mercury gallium sulfide (HgGa$_2$S$_4$) (C2) by r2SCAN → length of lattice vector a 7.899 angstrom, b 10.26 angstrom, unit-cell edge length c 5.586 angstrom, density 4.858 g cm⁻³, ⟨d$_{NN}$⟩ 2.327 angstrom; vs experimental value: HgGa2S4 (defect chalcopyrite, I-4): density = 5 g/cm³
Sm3Cr5GeO14 (P3) by PBE+U → length of lattice vector a 8.006 angstrom, unit-cell edge length c 5.340 angstrom
dhcp aluminium, 6 GPa by r2SCAN → length of lattice vector a 2.772 angstrom, unit-cell edge length c 9.029 angstrom, density 2.982 g cm⁻³, ⟨d$_{NN}$⟩ 2.767 angstrom, smallest first-neighbour distance of aluminum 2.767 angstrom, longest Al–neighbour distance in the first coordination sphere 2.772 angstrom; vs experimental value: Al (Fm-3m) at ambient pressure: density = 2.7 g/cm³ (cast)
Cd4Hg2SeSTe4 (C2) by r2SCAN → length of lattice vector a 6.412 angstrom, b 19.01 angstrom, unit-cell edge length c 6.412 angstrom, density 6.255 g cm⁻³, ⟨d$_{NN}$⟩ 2.719 angstrom, conventional unit cell angle β 90.01 deg
Hg$_2$CdMgTe$_4$ (Pmm2), -1.5% uniaxial strain parallel to [001] by r2SCAN → length of lattice vector a 4.669 angstrom, b 9.328 angstrom, unit-cell edge length c 6.410 angstrom, density 6.236 g cm⁻³, ⟨d$_{NN}$⟩ 2.816 angstrom, smallest first-neighbour distance of mercury 2.843 angstrom
Na4LiF5 (I4/mmm) by PBE → length of lattice vector a 3.273 angstrom, unit-cell edge length c 22.82 angstrom, density 2.635 g cm⁻³, ⟨d$_{NN}$⟩ 2.213 angstrom
trigonal GST225, +1% uniaxial strain parallel to [11$\bar{2}$0] by rev-vdW-DF2 → length of lattice vector a 4.281 angstrom, unit-cell edge length c 17.07 angstrom, density 6.259 g cm⁻³, ⟨d$_{NN}$⟩ 3.001 angstrom, smallest first-neighbour distance of tellurium 2.986 angstrom, longest Te–neighbour distance in the first coordination sphere 3.197 angstrom; vs experimental value: unstrained Ge2Sb2Te5 (trigonal, P-3m1): a = 4.225 Å, density = 6.441 g/cm³ (X-ray density)
HfZrSe4 (I-4m2), +1.5% biaxial strain in the (001) plane by PBEsol → length of lattice vector a 5.348 angstrom, unit-cell edge length c 10.83 angstrom, density 6.279 g cm⁻³, ⟨d$_{NN}$⟩ 2.632 angstrom, smallest first-neighbour distance of hafnium 2.617 angstrom, longest Hf–neighbour distance in the first coordination sphere 2.675 angstrom
Mo$_3$WTe$_8$ (Imm2), biaxial ε$_∥$ = -2.4%, (010) plane by rVV10 → length of lattice vector a 3.512 angstrom, b 28.85 angstrom, unit-cell edge length c 6.084 angstrom, density 8.040 g cm⁻³, ⟨d$_{NN}$⟩ 2.750 angstrom, smallest first-neighbour distance of tungsten 2.752 angstrom
CoRu$_7$ (Pmmm), biaxial ε$_∥$ = +0.8%, (001) plane by PBE → length of lattice vector a 2.704 angstrom, b 3.798 angstrom, unit-cell edge length c 10.61 angstrom, density 11.68 g cm⁻³, ⟨d$_{NN}$⟩ 2.610 angstrom, smallest first-neighbour distance of cobalt 2.589 angstrom
CoNiSi2 (Pmc21) by PBE → length of lattice vector a 3.128 angstrom, b 5.829 angstrom, unit-cell edge length c 5.246 angstrom, density 6.035 g cm⁻³, ⟨d$_{NN}$⟩ 2.279 angstrom, smallest first-neighbour distance of silicon 2.262 angstrom
Cu$_5$AgCl$_6$ (P3m1), -0.75% uniaxial strain parallel to [11$\bar{2}$0] by LDA → length of lattice vector a 3.679 angstrom, unit-cell edge length c 19.07 angstrom, density 4.770 g cm⁻³, ⟨d$_{NN}$⟩ 2.251 angstrom, smallest first-neighbour distance of chlorine 2.217 angstrom, longest Cl–neighbour distance in the first coordination sphere 2.434 angstrom